Calculated properties

formula & system & theory & remark & initial-state O 1s XPS shift produced by the defect at a single atomic site 3.4 Å from its center [eV] & initial-state O 1s XPS shift produced by the defect at a single atomic site 3.6 Å from its center [eV] & initial-state O 1s XPS shift produced by the defect at a single atomic site 3.7 Å from its center [eV] & initial-state O 1s XPS shift produced by the defect at a single atomic site 4.0 Å from its center [eV] & initial-state O 1s XPS shift produced by the defect at a single atomic site 4.1 Å from its center [eV] \\
\hline
amorphous HfO₂ on single-layer MoS₂ & O vacancy (charge +2; 1.1 Å into the amorphous HfO2 from the interface; nearest its centre are O at 1.1 Å, Hf at 1.9 Å and Hf at 2.5 Å) in a stack & PBEsol on HSE06+D3(BJ) geometries & atoms' shifts narrowly missed their lab check; one small model of the interface; the defect has rebonded away from its first site & 0.30 & 0.73 & 0.31 & 0.67 & 0.17 \\